Simulation summary

Crystal; System; Method; Remark; Energy of the transition state relative to the neutral dangling bond alone, H2 in the gas and an electron at the conduction edge of GaAs [eV]; Energy of the final state relative to the neutral dangling bond alone, H2 in the gas and an electron at the conduction edge of GaAs [eV]
Ga dangling bond with two As and one O back-bond near the Al2O3/Ga-terminated GaAs(001) interface; 0.8 Å into the GaAs from interface 1, the upper cation-terminated (001) face of GaAs against Al2O3, total charge -1, reaction: Ga-H + H in a bond of the channel → bare Ga + H2; HISS; "one path at one site in one model; the H2 is bound to the site; an end point may not be fully relaxed; not checked against measurements"; 0.19; 0.07